Calculated properties

Task: estimate the HSE06 result for an interstitial ruthenium atom (Ru_i) in ferroelectric LiNbO3 (remark: a lower state may be missing; the guest may have taken a host atom's site; this method missed its lab check on levels).
Answer: ZPL (h⁺ capture at q = +3) 2.67 eV, Franck-Condon shift dFC for capture of a hole by a center of charge +3 1.15 eV, ⟨ħω⟩ (h⁺ capture, initial q = +3) 68 meV, lower bound to the Huang-Rhys S factor for hole capture at a centre in charge state +3 17.0, classical hole capture barrier from the configuration coordinate diagram (initial charge +3) 0.51 eV and peak emission energy Eem for hole capture at charge +3 (if radiative) 1.53 eV

Q: What does HSE06 give for platinum on the aluminum site (Pt_Al) in GaAl7N8 (Cm) (ordered compound, not a random alloy, Wyckoff site 2a, 4 × N at d_avg = 1.90 Å)?
A: The ZPL (h⁺ capture at q = -1) is 2.76 eV, the Franck-Condon shift dFC for capture of a hole by a center of charge -1 is 0.74 eV, the ⟨ħω⟩ (h⁺ capture, initial q = -1) is 62 meV, the lower bound to the Huang-Rhys S factor for hole capture at a centre in charge state -1 is 12.0, the classical hole capture barrier from the configuration coordinate diagram (initial charge -1) is 1.36 eV and the peak emission energy Eem for hole capture at charge -1 (if radiative) is 2.01 eV.

Q: What does r2SCAN with HSE06 band edges give for In on B's site in Al7BN8 (Cm) (an ordered alloy) (remark: the carriers may be the host's own; a charge may not be stable)?
A: The ZPL (h⁺ capture at q = -2) is 4.42 eV, the Franck-Condon shift dFC for capture of a hole by a center of charge -2 is 1.83 eV, the ⟨ħω⟩ (h⁺ capture, initial q = -2) is 44 meV, the lower bound to the Huang-Rhys S factor for hole capture at a centre in charge state -2 is 41.2, the classical hole capture barrier from the configuration coordinate diagram (initial charge -2) is 0.92 eV and the emission FWHM at 300 K for hole capture in charge state -2 is 0.81 eV.

Task: estimate the r2SCAN with HSE06 band edges result for an interstitial tungsten atom (W_i) in tetragonal perovskite PbTiO3 (remark: a lower state may be missing; an unsure finite-size correction; the guest may have taken a host atom's site).
Answer: ZPL (h⁺ capture at q = +5) 1.73 eV, Franck-Condon shift dFC for capture of a hole by a center of charge +5 0.88 eV, ⟨ħω⟩ (h⁺ capture, initial q = +5) 67 meV, lower bound to the Huang-Rhys S factor for hole capture at a centre in charge state +5 13.1, classical hole capture barrier from the configuration coordinate diagram (initial charge +5) 0.21 eV and emission FWHM at 300 K for hole capture in charge state +5 0.62 eV

Task: estimate the r2SCAN with HSE06 band edges result for an interstitial chlorine atom (Cl_i) in monoclinic ZrO2 (P2_1/c) (remark: a lower state may be missing; a charge may not be stable).
Answer: zero-phonon line for electron capture in charge state 0 3.32 eV, lattice relaxation energy for electron capture by the 0 charge state 1.43 eV, average phonon energy for electron capture in charge state 0 49 meV, S (Huang–Rhys, lower bound) for e⁻ capture at q = 0 29.0, classical barrier height Eb for radiationless electron capture at defect charge 0 0.62 eV and 300 K emission peak width (FWHM) for capture of a CBM electron by the 0 charge state 0.73 eV

Q: What does r2SCAN with HSE06 band edges + a polaron self-interaction correction give for beryllium on the silicon site (Be_Si) in α-quartz SiO2 (P3_221) (remark: an unsure finite-size correction)?
A: The zero-phonon line for electron capture in charge state -1 is 3.30 eV, the lattice relaxation energy for electron capture by the -1 charge state is 1.34 eV, the average phonon energy for electron capture in charge state -1 is 100 meV, the S (Huang–Rhys, lower bound) for e⁻ capture at q = -1 is 13.4, the classical barrier height Eb for radiationless electron capture at defect charge -1 is 0.72 eV and the 300 K emission peak width (FWHM) for capture of a CBM electron by the -1 charge state is 0.88 eV.

Task: estimate the DD-RSH-CAM result for tantalum on the bismuth site (Ta_Bi) in BiSbTe3 (P2/m) (alloy with ordered site occupancies) (remark: an unsure finite-size correction; a charge may not be stable; this method missed its lab check on levels).
Answer: ZPL (h⁺ capture at q = +1) 0.30 eV, Franck-Condon shift dFC for capture of a hole by a center of charge +1 0.10 eV, peak emission energy Eem for hole capture at charge +1 (if radiative) 0.21 eV and emission FWHM at 300 K for hole capture in charge state +1 0.17 eV

Q: What does r2SCAN with HSE06 band edges + a polaron self-interaction correction give for gallium on the zirconium site (Ga_Zr) in HfZrO4 (Cmmm) (remark: this method missed its lab check on levels)?
A: The zero-phonon line for electron capture in charge state 0 is 4.54 eV, the lattice relaxation energy for electron capture by the 0 charge state is 1.32 eV, the average phonon energy for electron capture in charge state 0 is 49 meV, the S (Huang–Rhys, lower bound) for e⁻ capture at q = 0 is 26.8, the classical barrier height Eb for radiationless electron capture at defect charge 0 is 1.96 eV and the 300 K emission peak width (FWHM) for capture of a CBM electron by the 0 charge state is 0.70 eV.

Task: estimate the DD-RSH-CAM result for an interstitial ruthenium atom (Ru_i) in zinc-blende CdS (remark: a lower state may be missing; this method missed its lab check on levels).
Answer: zero-phonon line for electron capture in charge state +2 1.36 eV, lattice relaxation energy for electron capture by the +2 charge state 0.47 eV, average phonon energy for electron capture in charge state +2 29 meV, S (Huang–Rhys, lower bound) for e⁻ capture at q = +2 16.2, classical barrier height Eb for radiationless electron capture at defect charge +2 0.42 eV and luminescence peak if a centre of charge +2 captures an electron radiatively 0.89 eV

Q: What does r2SCAN with HSE06 band edges give for an interstitial tantalum atom (Ta_i) in bixbyite Y2O3 (remark: a lower state may be missing; an unsure finite-size correction)?
A: The zero-phonon line for electron capture in charge state +5 is 2.89 eV, the lattice relaxation energy for electron capture by the +5 charge state is 0.98 eV, the average phonon energy for electron capture in charge state +5 is 55 meV, the S (Huang–Rhys, lower bound) for e⁻ capture at q = +5 is 17.9, the classical barrier height Eb for radiationless electron capture at defect charge +5 is 0.93 eV and the 300 K emission peak width (FWHM) for capture of a CBM electron by the +5 charge state is 0.62 eV.

Task: estimate the HSE06 result for tantalum on the antimony site (Ta_Sb) in α-Sb2Te3 (remark: an unsure finite-size correction; a less sure level; a charge may not be stable; this method missed its lab check on levels).
Answer: ZPL (h⁺ capture at q = +1) 0.24 eV and Franck-Condon shift dFC for capture of a hole by a center of charge +1 0.09 eV

Task: estimate the HSE06 result for B on Si's site in beta-Si3N4 (P63/m) (remark: not checked against measurements).
Answer: zero-phonon line for electron capture in charge state 0 4.96 eV, lattice relaxation energy for electron capture by the 0 charge state 0.89 eV, average phonon energy for electron capture in charge state 0 93 meV, S (Huang–Rhys, lower bound) for e⁻ capture at q = 0 9.6, classical barrier height Eb for radiationless electron capture at defect charge 0 4.62 eV and luminescence peak if a centre of charge 0 captures an electron radiatively 4.07 eV

Task: estimate the r2SCAN with HSE06 band edges result for O on C's site in 4H-SiC (P63mc) (on the 2b site with 4 Si neighbours at a mean 1.88 Å).
Answer: ZPL (h⁺ capture at q = +1) 2.16 eV, Franck-Condon shift dFC for capture of a hole by a center of charge +1 0.52 eV, ⟨ħω⟩ (h⁺ capture, initial q = +1) 67 meV, lower bound to the Huang-Rhys S factor for hole capture at a centre in charge state +1 7.8, classical hole capture barrier from the configuration coordinate diagram (initial charge +1) 1.31 eV and emission FWHM at 300 K for hole capture in charge state +1 0.47 eV

Task: estimate the HSE06 result for arsenic on the copper site (As_Cu) in cuprite (Cu2O).
Answer: ZPL (h⁺ capture at q = -1) 1.53 eV, Franck-Condon shift dFC for capture of a hole by a center of charge -1 0.90 eV, peak emission energy Eem for hole capture at charge -1 (if radiative) 0.63 eV and emission FWHM at 300 K for hole capture in charge state -1 0.51 eV

Q: What does HSE06 give for arsenic on the molybdenum site (As_Mo) in 2H-MoSe2 (remark: this method missed its lab check on levels)?
A: The zero-phonon line for electron capture in charge state 0 is 0.82 eV, the lattice relaxation energy for electron capture by the 0 charge state is 0.02 eV, the luminescence peak if a centre of charge 0 captures an electron radiatively is 0.80 eV and the 300 K emission peak width (FWHM) for capture of a CBM electron by the 0 charge state is 0.08 eV.

Q: What does HSE06 give for W on Zn's site in ZnInGaO4 (R3m)?
A: The ZPL (h⁺ capture at q = +3) is 2.20 eV, the Franck-Condon shift dFC for capture of a hole by a center of charge +3 is 1.22 eV, the ⟨ħω⟩ (h⁺ capture, initial q = +3) is 77 meV, the lower bound to the Huang-Rhys S factor for hole capture at a centre in charge state +3 is 15.8, the classical hole capture barrier from the configuration coordinate diagram (initial charge +3) is 0.20 eV and the peak emission energy Eem for hole capture at charge +3 (if radiative) is 0.98 eV.